perovskite phase of BaTiO3, (110) film at 0% biaxial strain, space group R3m, pseudocubic axes a ≤ b | DFT (PBEsol) (remark: the same calculation in r2SCAN+rVV10 missed its lab check; the cell is polar, so this may be a frozen ferroelectric's response; r2SCAN+rVV10 missed a lab check of how strain shifts anatase's soft mode) | soft-mode frequency (E ∥ a): 163 cm^-1 | frequency of the soft mode polarized along b: 163 cm^-1 | soft phonon frequency for polarization along c: 164 cm^-1 | soft-mode share of the a-axis lattice permittivity: 0.18 | Δε_soft/ε_ion along b: 0.18 | relative weight of the soft mode in the phonon part of the permittivity (E ∥ c): 0.27
TiO2 (anatase, 8 f.u.) with Ti partially replaced by 1 La and 1 P, lowest arrangement found, stress-free, space group P1, the ideal anatase cell's axes a ≤ b | DFT (PBEsol) (remark: the same calculation in r2SCAN+rVV10 missed its lab check; the anatase cell is probably only metastable; the anatase cell is partly reconstructed) | soft-mode frequency (E ∥ a): 232 cm^-1 | frequency of the soft mode polarized along b: 111 cm^-1 | soft phonon frequency for polarization along c: 204 cm^-1 | soft-mode share of the a-axis lattice permittivity: 0.19 | Δε_soft/ε_ion along b: 0.10 | relative weight of the soft mode in the phonon part of the permittivity (E ∥ c): 0.09
anatase TiO2 with 2 Nd for Ti and 1 O vacancy in 12 formula units, lowest arrangement found, stress-free, space group P1, the ideal anatase cell's axes a ≤ b | DFT-LDA (remark: the same calculation in r2SCAN+rVV10 missed its lab check; the anatase cell is partly reconstructed) | soft-mode frequency (E ∥ a): 69 cm^-1 | frequency of the soft mode polarized along b: 288 cm^-1 | soft phonon frequency for polarization along c: 296 cm^-1 | soft-mode share of the a-axis lattice permittivity: 0.08 | Δε_soft/ε_ion along b: 0.12 | relative weight of the soft mode in the phonon part of the permittivity (E ∥ c): 0.16
rutile TiO2 with 1 Zr for Ti in 8 formula units, (110) film clamped to the lattice of IrO2, space group Cm, the ideal rutile cell's axes a ≤ b | DFT (PBEsol) (remark: the same calculation in r2SCAN+rVV10 missed its lab check; for one orientation of the dopants; the cell is polar, so this may be a frozen ferroelectric's response; its symmetry isn't settled; r2SCAN+rVV10 missed a lab check of how strain shifts anatase's soft mode; undoped rutile TiO2 comes out much too soft) | soft-mode frequency (E ∥ a): -9 cm^-1 | frequency of the soft mode polarized along b: -9 cm^-1 | soft phonon frequency for polarization along c: 29 cm^-1 | soft-mode share of the a-axis lattice permittivity: 0.80 | Δε_soft/ε_ion along b: 0.80 | relative weight of the soft mode in the phonon part of the permittivity (E ∥ c): 0.22
rutile-type TiO2 with 1 Ge substituted for Ti per 16 formula units, stress-free, space group Fmmm, the ideal rutile cell's axes a ≤ b | r2SCAN+rVV10 (remark: this method missed its lab check; undoped rutile TiO2 comes out much too soft) | soft-mode frequency (E ∥ a): 95 cm^-1 | frequency of the soft mode polarized along b: 95 cm^-1 | soft phonon frequency for polarization along c: 76 cm^-1 | soft-mode share of the a-axis lattice permittivity: 0.22 | Δε_soft/ε_ion along b: 0.22 | relative weight of the soft mode in the phonon part of the permittivity (E ∥ c): 0.20
rutile TiO2 with 1 Ti replaced by Ca and 2 by Ta in a supercell of 16 formula units, lowest arrangement found, stress-free, space group P1, the ideal rutile cell's axes a ≤ b | DFT-LDA (remark: the same calculation in r2SCAN+rVV10 missed its lab check; the rutile cell can't hold a distortion that may lower it; functionals disagree on how polar it is; the cell is polar, so this may be a frozen ferroelectric's response; undoped rutile TiO2 comes out much too soft) | soft-mode frequency (E ∥ a): 39 cm^-1 | frequency of the soft mode polarized along b: 39 cm^-1 | soft phonon frequency for polarization along c: 70 cm^-1 | soft-mode share of the a-axis lattice permittivity: 0.46 | Δε_soft/ε_ion along b: 0.42 | relative weight of the soft mode in the phonon part of the permittivity (E ∥ c): 0.13
TiO2 (anatase, 8 f.u.) with Ti partially replaced by 1 Ca and 2 Ta, lowest arrangement found, stress-free, space group P1, the ideal anatase cell's axes a ≤ b | DFT-LDA (remark: the same calculation in r2SCAN+rVV10 missed its lab check; the cell is polar, so this may be a frozen ferroelectric's response) | soft-mode frequency (E ∥ a): 246 cm^-1 | frequency of the soft mode polarized along b: 96 cm^-1 | soft phonon frequency for polarization along c: 270 cm^-1 | soft-mode share of the a-axis lattice permittivity: 0.18 | Δε_soft/ε_ion along b: 0.30 | relative weight of the soft mode in the phonon part of the permittivity (E ∥ c): 0.15
perovskite phase of SrTiO3, (110) film at -1% biaxial strain, space group Cm, pseudocubic axes a ≤ b | DFT (PBEsol) (remark: the same calculation in r2SCAN+rVV10 missed its lab check; functionals disagree on whether it's polar; the cell is polar, so this may be a frozen ferroelectric's response; its symmetry isn't settled; r2SCAN+rVV10 missed a lab check of how strain shifts anatase's soft mode; omits the quantum motion that keeps real SrTiO3 non-polar) | soft-mode frequency (E ∥ a): 25 cm^-1 | frequency of the soft mode polarized along b: 25 cm^-1 | soft phonon frequency for polarization along c: 77 cm^-1 | soft-mode share of the a-axis lattice permittivity: 0.63 | Δε_soft/ε_ion along b: 0.65 | relative weight of the soft mode in the phonon part of the permittivity (E ∥ c): 0.98
rock-salt MgO with 8 Be for Mg in 16 formula units, lowest arrangement found, stress-free, space group P1, pseudocubic axes a ≤ b ≤ c | r2SCAN+rVV10 (remark: this method missed its lab check; the rock-salt cell is probably only metastable; the rock-salt cell is far from its ideal form) | soft-mode frequency (E ∥ a): 100 cm^-1 | frequency of the soft mode polarized along b: 139 cm^-1 | soft phonon frequency for polarization along c: 322 cm^-1 | soft-mode share of the a-axis lattice permittivity: 0.24 | Δε_soft/ε_ion along b: 0.10 | relative weight of the soft mode in the phonon part of the permittivity (E ∥ c): 0.11
perovskite phase of LaAlO3, (001) film at -2% biaxial strain, space group I4/mcm, pseudocubic axes a ≤ b | DFT-LDA (remark: the same calculation in r2SCAN+rVV10 missed its lab check; r2SCAN+rVV10 missed a lab check of how strain shifts anatase's soft mode) | soft-mode frequency (E ∥ a): 199 cm^-1 | frequency of the soft mode polarized along b: 199 cm^-1 | soft phonon frequency for polarization along c: 199 cm^-1 | soft-mode share of the a-axis lattice permittivity: 0.75 | Δε_soft/ε_ion along b: 0.75 | relative weight of the soft mode in the phonon part of the permittivity (E ∥ c): 0.76
perovskite cell of 8 SrTiO3 units with co-substitution of 6 Sr by La and 6 Ti by Al, one quasi-random cell, stress-free, space group Ama2, pseudocubic axes a ≤ b ≤ c | DFT (PBEsol) (remark: the same calculation in r2SCAN+rVV10 missed its lab check; omits the quantum motion that keeps real SrTiO3 non-polar) | soft-mode frequency (E ∥ a): 160 cm^-1 | frequency of the soft mode polarized along b: 161 cm^-1 | soft phonon frequency for polarization along c: 161 cm^-1 | soft-mode share of the a-axis lattice permittivity: 0.53 | Δε_soft/ε_ion along b: 0.28 | relative weight of the soft mode in the phonon part of the permittivity (E ∥ c): 0.28
rutile-type TiO2–GeO2 superlattice with (110) interfaces, 2 and 2 cation planes in turn, stress-free, space group Pmma, the ideal rutile cell's axes a ≤ b | DFT (PBEsol) (remark: the same calculation in r2SCAN+rVV10 missed its lab check; the soft mode is very sensitive to the pseudopotentials; undoped rutile TiO2 comes out much too soft) | soft-mode frequency (E ∥ a): 183 cm^-1 | frequency of the soft mode polarized along b: 183 cm^-1 | soft phonon frequency for polarization along c: 40 cm^-1 | soft-mode share of the a-axis lattice permittivity: 0.27 | Δε_soft/ε_ion along b: 0.27 | relative weight of the soft mode in the phonon part of the permittivity (E ∥ c): 0.89
TiO2 (anatase, 16 f.u.) with Ti partially replaced by 2 Sc and 1 Mo, lowest arrangement found, stress-free, space group P-4m2, the ideal anatase cell's axes a ≤ b | DFT-LDA (remark: the same calculation in r2SCAN+rVV10 missed its lab check; the soft mode is very sensitive to the pseudopotentials) | soft-mode frequency (E ∥ a): 84 cm^-1 | frequency of the soft mode polarized along b: 84 cm^-1 | soft phonon frequency for polarization along c: 340 cm^-1 | soft-mode share of the a-axis lattice permittivity: 0.14 | Δε_soft/ε_ion along b: 0.14 | relative weight of the soft mode in the phonon part of the permittivity (E ∥ c): 0.53
rutile TiO2 with 2 Ga for Ti and 2 interstitial H in 8 formula units, lowest arrangement found, stress-free, space group P1, the ideal rutile cell's axes a ≤ b | DFT (PBEsol) (remark: the same calculation in r2SCAN+rVV10 missed its lab check; undoped rutile TiO2 comes out much too soft) | soft-mode frequency (E ∥ a): 90 cm^-1 | frequency of the soft mode polarized along b: 103 cm^-1 | soft phonon frequency for polarization along c: 110 cm^-1 | soft-mode share of the a-axis lattice permittivity: 0.14 | Δε_soft/ε_ion along b: 0.28 | relative weight of the soft mode in the phonon part of the permittivity (E ∥ c): 0.37
anatase TiO2, (101) film at -1% biaxial strain, space group C2/m, the ideal anatase cell's axes | r2SCAN+rVV10 (remark: this method missed its lab check; r2SCAN+rVV10 missed a lab check of how strain shifts anatase's soft mode) | soft-mode frequency (E ∥ a): 226 cm^-1 | frequency of the soft mode polarized along b: 261 cm^-1 | soft phonon frequency for polarization along c: 348 cm^-1 | soft-mode share of the a-axis lattice permittivity: 0.84 | Δε_soft/ε_ion along b: 0.75 | relative weight of the soft mode in the phonon part of the permittivity (E ∥ c): 0.99
rutile-structured TiO2 with 2 aluminum substituted for titanium and 1 missing oxygen atom per 8 formula units, lowest arrangement found, (001) film at 0% biaxial strain, space group Cm, the ideal rutile cell's axes a ≤ b | DFT (PBEsol) (remark: the same calculation in r2SCAN+rVV10 missed its lab check; r2SCAN+rVV10 missed a lab check of how strain shifts anatase's soft mode; undoped rutile TiO2 comes out much too soft) | soft-mode frequency (E ∥ a): 264 cm^-1 | frequency of the soft mode polarized along b: 264 cm^-1 | soft phonon frequency for polarization along c: 129 cm^-1 | soft-mode share of the a-axis lattice permittivity: 0.17 | Δε_soft/ε_ion along b: 0.17 | relative weight of the soft mode in the phonon part of the permittivity (E ∥ c): 0.41
Be-substituted rocksalt MgO (1 Be_Mg per 16-f.u. cell), (001) film at +1% biaxial strain, space group Cm, pseudocubic axes a ≤ b | r2SCAN+rVV10 (remark: this method missed its lab check; r2SCAN+rVV10 missed a lab check of how strain shifts anatase's soft mode) | soft-mode frequency (E ∥ a): 411 cm^-1 | frequency of the soft mode polarized along b: 411 cm^-1 | soft phonon frequency for polarization along c: 424 cm^-1 | soft-mode share of the a-axis lattice permittivity: 0.09 | Δε_soft/ε_ion along b: 0.09 | relative weight of the soft mode in the phonon part of the permittivity (E ∥ c): 0.13
rutile TiO2 with 1 Mg for Ti and 1 interstitial Mg in 16 formula units, lowest arrangement found, stress-free, space group Cm, the ideal rutile cell's axes a ≤ b | DFT-LDA (remark: the same calculation in r2SCAN+rVV10 missed its lab check; the rutile cell can't hold a distortion that may lower it; undoped rutile TiO2 comes out much too soft) | soft-mode frequency (E ∥ a): 136 cm^-1 | frequency of the soft mode polarized along b: 87 cm^-1 | soft phonon frequency for polarization along c: 223 cm^-1 | soft-mode share of the a-axis lattice permittivity: 0.22 | Δε_soft/ε_ion along b: 0.12 | relative weight of the soft mode in the phonon part of the permittivity (E ∥ c): 0.30
Ti-site-substituted SrTiO3 in the perovskite structure (1 Sn per 8 f.u.), stress-free, space group R3, pseudocubic axes a ≤ b ≤ c | r2SCAN+rVV10 (remark: this method missed its lab check; the cell is polar, so this may be a frozen ferroelectric's response; omits the quantum motion that keeps real SrTiO3 non-polar) | soft-mode frequency (E ∥ a): 50 cm^-1 | frequency of the soft mode polarized along b: 50 cm^-1 | soft phonon frequency for polarization along c: 50 cm^-1 | soft-mode share of the a-axis lattice permittivity: 0.10 | Δε_soft/ε_ion along b: 0.10 | relative weight of the soft mode in the phonon part of the permittivity (E ∥ c): 0.10
perovskite phase of KNbO3, stress-free, space group R3m, pseudocubic axes a ≤ b ≤ c | r2SCAN+rVV10 (remark: this method missed its lab check; the cell is polar, so this may be a frozen ferroelectric's response; one mode may be slightly unstable) | soft-mode frequency (E ∥ a): 210 cm^-1 | frequency of the soft mode polarized along b: 210 cm^-1 | soft phonon frequency for polarization along c: 210 cm^-1 | soft-mode share of the a-axis lattice permittivity: 0.73 | Δε_soft/ε_ion along b: 0.17 | relative weight of the soft mode in the phonon part of the permittivity (E ∥ c): 0.17
rock-salt MgO with 4 Be for Mg in 16 formula units, one quasi-random cell, (001) film at 0% biaxial strain, space group P1, pseudocubic axes a ≤ b | r2SCAN+rVV10 (remark: this method missed its lab check; r2SCAN+rVV10 missed a lab check of how strain shifts anatase's soft mode) | soft-mode frequency (E ∥ a): 393 cm^-1 | frequency of the soft mode polarized along b: 393 cm^-1 | soft phonon frequency for polarization along c: 400 cm^-1 | soft-mode share of the a-axis lattice permittivity: 0.14 | Δε_soft/ε_ion along b: 0.09 | relative weight of the soft mode in the phonon part of the permittivity (E ∥ c): 0.07
rutile TiO2, (001) film strained 25% of the way to the lattice of MoO2, space group I212121, the ideal rutile cell's axes a ≤ b | r2SCAN+rVV10 (remark: this method missed its lab check; its symmetry isn't settled; r2SCAN+rVV10 missed a lab check of how strain shifts anatase's soft mode; undoped rutile TiO2 comes out much too soft) | soft-mode frequency (E ∥ a): 99 cm^-1 | frequency of the soft mode polarized along b: 99 cm^-1 | soft phonon frequency for polarization along c: 115 cm^-1 | soft-mode share of the a-axis lattice permittivity: 0.17 | Δε_soft/ε_ion along b: 0.17 | relative weight of the soft mode in the phonon part of the permittivity (E ∥ c): 0.98
Sr-site-substituted SrZrO3 in the perovskite structure (2 Ba per 8 f.u.), one quasi-random cell, stress-free, space group P21/m, pseudocubic axes a ≤ b ≤ c | DFT (PBEsol) (remark: the same calculation in r2SCAN+rVV10 missed its lab check) | soft-mode frequency (E ∥ a): 113 cm^-1 | frequency of the soft mode polarized along b: 123 cm^-1 | soft phonon frequency for polarization along c: 123 cm^-1 | soft-mode share of the a-axis lattice permittivity: 0.23 | Δε_soft/ε_ion along b: 0.21 | relative weight of the soft mode in the phonon part of the permittivity (E ∥ c): 0.10
rutile-phase TiO2, (100) film strained 50% of the way to the lattice of RuO2, space group Pnn2, the ideal rutile cell's axes | DFT-LDA (remark: the same calculation in r2SCAN+rVV10 missed its lab check; functionals disagree on how polar it is; the cell is polar, so this may be a frozen ferroelectric's response; r2SCAN+rVV10 missed a lab check of how strain shifts anatase's soft mode; undoped rutile TiO2 comes out much too soft) | soft-mode frequency (E ∥ a): 110 cm^-1 | frequency of the soft mode polarized along b: 116 cm^-1 | soft phonon frequency for polarization along c: 65 cm^-1 | soft-mode share of the a-axis lattice permittivity: 0.98 | Δε_soft/ε_ion along b: 0.98 | relative weight of the soft mode in the phonon part of the permittivity (E ∥ c): 1